First-principles data

Q: What does PBE+D4 give for trigonal Ga$_{4}$TeSe$_{2}$S (No. 156) (P3m1 order with 0% unlike pairs) (remark: doubtful: it includes the strain energy of another functional's geometry)?
A: The ΔH$_{f}$ is -0.49 eV/atom.

Task: estimate the DFT-PBEsol result for tetragonal zirconium germanate (No. 115) (at 12 GPa) (remark: doubtful).
Answer: orientationally averaged effective hole mass (harmonic average) 2.117 m0

Task: estimate the DFT-PBEsol result for monoclinic HfGe$_{2}$SiO$_{8}$ (No. 5).
Answer: average distance from the Hf site to its 4 nearest neighbors 1.936 angstrom

Q: What does DFT-PBE give for cubic AgIn$_{5}$S$_{8}$ (No. 216) (remark: doubtful)?
A: The D(E) averaged from about 0.4 eV below to about 0.4 eV above E$_{F}$ is 0.049 states/eV per atom.

Q: What does DFT-PBE give for tetragonal HfZrSe$_{4}$ (No. 119) (+1.5% uniaxial strain along [001]) (remark: without LO-TO splitting)?
A: The top zone-centre optical mode is 196 cm^-1.

Q: What does DFT-PBEsol give for cubic PdCd$_{3}$ (No. 221)?
A: The second-order elastic constant C$_{44}$ is 47.57 GPa, the Voigt-Reuss-Hill Poisson ratio ν$_{VRH}$ is 0.369, the longitudinal sound velocity v$_{l}$ (polycrystalline) is 3.733 km/s, the polycrystalline transverse sound velocity is 1.700 km/s and the Debye temperature from elastic constants is 217.7 K.

Task: estimate the WC result for monoclinic RuNi$_{3}$Ge$_{2}$Si$_{2}$ (No. 6).
Answer: D(E) averaged from about 0.2 eV below to about 0.2 eV above E$_{F}$ 0.248 states/eV per atom

Task: estimate the DFT (LDA) result for hexagonal lithium scandate (No. 194).
Answer: mass per unit volume 2.896 g/cm^3, mean NN distance 1.834 angstrom, length of lattice vector a 3.154 angstrom, unit-cell parameter c 11.17 angstrom and average distance from the Sc site to its 6 nearest neighbors 2.101 angstrom

Q: What does PBE+U give for Co3VAlO6 (Cm)?
A: The volume is 11.4 Å³/atom.

Task: estimate the PBE+D3(BJ) result for orthorhombic Zr$_{3}$NbSe$_{8}$ (No. 25).
Answer: mass per unit volume 5.664 g/cm^3, mean NN distance 2.582 angstrom, length of lattice vector a 3.650 angstrom, length of lattice vector b 10.73 angstrom, unit-cell parameter c 7.473 angstrom and average distance from the Nb site to its 6 nearest neighbors 2.617 angstrom

Q: What does PBE+D3(BJ) give for Bi2Se3 (Pnma)?
A: The effective mass of electrons is 0.26 m0.
Experiment gives Bi2Se3 (trigonal, R-3m) an electron mass of 0.15 m_e (density-of-states).

Task: estimate the DFT-PBE result for tetragonal HfVO$_{4}$ (No. 115) (remark: doubtful).
Answer: mean NN distance 1.981 angstrom